Computed values

AM05 run on Cd1 S2 Zn1 (space group P3m1), (11-20)-oriented surface, d_slab = 8.0 Å (remark: doubtful: it includes the strain energy of another functional's geometry) finished: specific surface energy = 0.34 J/m2
PBEsol run on chalcopyrite MgSiN2 (space group I-42d), (110) surface, 8.1 Å film finished: specific surface energy = 2.22 J/m2
PBE+rVV10L run on C54 TiSi2, (001)-oriented surface, d_slab = 4.3 Å (remark: doubtful: it includes the strain energy of another functional's geometry) finished: specific surface energy = 2.07 J/m2
PBE run on ScAlN2 (space group P3m1), (11-20) surface, 5.0 Å film (remark: doubtful: it includes the strain energy of another functional's geometry) finished: specific surface energy = 1.67 J/m2
PBE run on Al1 Li2 Pd1 (space group F-43m), (110)-oriented surface, d_slab = 4.3 Å finished: specific surface energy = 0.85 J/m2
PBE run on dhcp Al (space group P63/mmc), (0001)-oriented surface, d_slab = 4.7 Å finished: specific surface energy = 0.75 J/m2; vs expt.: Al (Fm-3m): mean surface energy 0.98 J/m² (solid-vapor surface)
PBEsol run on O6 Sr2 Ti1 Zr1 (space group I4/m), (100)-oriented surface, d_slab = 11.2 Å finished: specific surface energy = 1.09 J/m2
PBE run on Al1 Si1 Y1 (space group Cmcm), (100)-oriented surface, d_slab = 8.0 Å (remark: doubtful: it includes the strain energy of another functional's geometry) finished: specific surface energy = 1.25 J/m2
PBE run on Bi1 Cu1 Se1 Te1 (space group Pmc21), (010)-oriented surface, d_slab = 8.7 Å finished: specific surface energy = 0.13 J/m2
PBE run on β-Ga2O3, (100)-oriented surface, d_slab = 11.9 Å (remark: doubtful: it includes the strain energy of another functional's geometry) finished: specific surface energy = 0.43 J/m2
PBEsol run on Si1 Ti1 (space group Cmmm), (100)-oriented surface, d_slab = 5.4 Å (remark: doubtful: it includes the strain energy of another functional's geometry) finished: specific surface energy = 1.79 J/m2
r2SCAN run on O1 Rb1 (space group Immm), (100)-oriented surface, d_slab = 10.4 Å finished: specific surface energy = 0.46 J/m2